First-principles data

Within DFT (LDA), PbBrI in P3m1 is found to have a volume per atom of 35.7 Å³/atom.